Crystal	Space group	System	experiment	Theory	Remark	Result
zinc-blende AlAs	F-43m	+1.5% biaxial strain in the (001) plane	unstrained AlAs (sphalerite, F-43m): thermal conductivity = 84 W/(m K) (300 K); unstrained AlAs (zincblende, F-43m): thermal conductivity = 0.8 W/(cm K)	PET-OMat-S (machine-learned potential)	-	mean phonon thermal conductivity κph at a temperature of 300 K 71.85 W/mK; lattice thermal conductivity perpendicular to the c axis at 300 K 72.93 W/mK; κL,c(300 K) 69.70 W/mK; Tr(κL)/3 at 300 K with zero isotopic mass variance 71.85 W/mK
c-boron nitride	-	-	thermal conductivity = 6 W/(cm K) (cubic, polycrystal)	r²SCAN	-	mean phonon thermal conductivity κph at a temperature of 300 K 847.3 W/mK; Tr(κL)/3 at 300 K with zero isotopic mass variance 1892 W/mK
Al₃P₂Sb	I4̄m2, No. 119	uniaxially strained by +1% along [001]	-	PET-MAD-S 1.6+D3(BJ) (machine-learned potential)	-	mean phonon thermal conductivity κph at a temperature of 300 K 31.30 W/mK; lattice thermal conductivity perpendicular to the c axis at 300 K 35.97 W/mK; Tr(κL)/3 at 300 K with zero isotopic mass variance 31.70 W/mK
GaAlN2	P4/nmm	+4.5% shear strain between [110] and [001]	-	PET-MAD-S 1.6 (machine-learned potential)	-	mean phonon thermal conductivity κph at a temperature of 300 K 13.01 W/mK; lattice thermal conductivity perpendicular to the c axis at 300 K 14.35 W/mK; κL,c(300 K) 10.33 W/mK; Tr(κL)/3 at 300 K with zero isotopic mass variance 13.08 W/mK
copper zinc silicon selenide	I4̄2m, No. 121	-	-	PET-MAD-S 1.6 (machine-learned potential)	-	mean phonon thermal conductivity κph at a temperature of 300 K 4.664 W/mK; lattice thermal conductivity perpendicular to the c axis at 300 K 4.689 W/mK; κL,c(300 K) 4.614 W/mK; Tr(κL)/3 at 300 K with zero isotopic mass variance 4.714 W/mK
gallium aluminum antimonide GaAl₅Sb₆	P4̄m2, No. 115	-	-	PET-OMAD-S+D3(BJ) (machine-learned potential)	-	mean phonon thermal conductivity κph at a temperature of 300 K 29.43 W/mK; lattice thermal conductivity perpendicular to the c axis at 300 K 31.11 W/mK; κL,c(300 K) 26.06 W/mK; Tr(κL)/3 at 300 K with zero isotopic mass variance 29.97 W/mK
scandium gallium aluminum nitride ScGaAl₂N₄	P4̄2m, No. 111	ε_biax = +0.5% in the (001) plane	-	PET-MAD-S 1.6+D3(BJ) (machine-learned potential)	-	mean phonon thermal conductivity κph at a temperature of 300 K 82.67 W/mK; lattice thermal conductivity perpendicular to the c axis at 300 K 83.74 W/mK; κL,c(300 K) 80.53 W/mK; Tr(κL)/3 at 300 K with zero isotopic mass variance 84.99 W/mK
B₁₂AsP	R3m, No. 160	-	-	PET-OMAD-S (machine-learned potential)	-	mean phonon thermal conductivity κph at a temperature of 300 K 96.93 W/mK; lattice thermal conductivity perpendicular to the c axis at 300 K 99.63 W/mK; κL,c(300 K) 91.53 W/mK; Tr(κL)/3 at 300 K with zero isotopic mass variance 104.9 W/mK
beryllium zinc sulfide BeZnS₂	P4̄m2, No. 115	-	-	PET-OMat-S+D3(BJ) (machine-learned potential)	-	mean phonon thermal conductivity κph at a temperature of 300 K 29.73 W/mK; lattice thermal conductivity perpendicular to the c axis at 300 K 34.15 W/mK; κL,c(300 K) 20.89 W/mK; Tr(κL)/3 at 300 K with zero isotopic mass variance 33.03 W/mK
MgCdO2	R3m	+1.2% biaxial strain in the (0001) plane	-	PET-OMat-S (machine-learned potential)	-	mean phonon thermal conductivity κph at a temperature of 300 K 22.74 W/mK; lattice thermal conductivity perpendicular to the c axis at 300 K 26.02 W/mK; κL,c(300 K) 16.18 W/mK; Tr(κL)/3 at 300 K with zero isotopic mass variance 24.44 W/mK
zinc-blende beryllium sulfide	F4̄3m, No. 216	-	-	r²SCAN	-	mean phonon thermal conductivity κph at a temperature of 300 K 149.7 W/mK; Tr(κL)/3 at 300 K with zero isotopic mass variance 162.3 W/mK
magnesium mercury zinc sulfide MgHg₂ZnS₄	R3m, No. 160	-	-	GGA-PBEsol	doubtful	mean phonon thermal conductivity κph at a temperature of 300 K 2.415 W/mK; κL,c(300 K) 1.183 W/mK; Tr(κL)/3 at 300 K with zero isotopic mass variance 2.457 W/mK
ordered In₀.₅Al₀.₅Sb	P3m1, No. 156	ε_biax = -0.75% in the (0001) plane	-	PET-OMat-S (machine-learned potential)	-	mean phonon thermal conductivity κph at a temperature of 300 K 11.51 W/mK; lattice thermal conductivity perpendicular to the c axis at 300 K 12.49 W/mK; κL,c(300 K) 9.570 W/mK; Tr(κL)/3 at 300 K with zero isotopic mass variance 11.60 W/mK
beryllium oxide	F4̄3m, No. 216	ε_biax = -3% in the (001) plane	unstrained BeO (P63mc): thermal conductivity = 2.2 W/(cm K) (ceramic, 99.5% BeO), thermal conductivity = 240 W/(m K) (298 K); unstrained BeO (bromellite, P63mc): thermal conductivity = 370 W/(m K) (in the basal plane)	PET-OMat-S (machine-learned potential)	-	mean phonon thermal conductivity κph at a temperature of 300 K 417.3 W/mK; lattice thermal conductivity perpendicular to the c axis at 300 K 418.1 W/mK; κL,c(300 K) 415.5 W/mK; Tr(κL)/3 at 300 K with zero isotopic mass variance 427.3 W/mK
ordered Si₀.₄Ge₀.₆	Imma, No. 74	-	-	PET-OMAD-S (machine-learned potential)	-	mean phonon thermal conductivity κph at a temperature of 300 K 36.50 W/mK; Tr(κL)/3 at 300 K with zero isotopic mass variance 41.93 W/mK
GaAl₄As₄P	I4̄m2, No. 119	-	-	r²SCAN	-	mean phonon thermal conductivity κph at a temperature of 300 K 38.19 W/mK; lattice thermal conductivity perpendicular to the c axis at 300 K 45.52 W/mK; Tr(κL)/3 at 300 K with zero isotopic mass variance 38.50 W/mK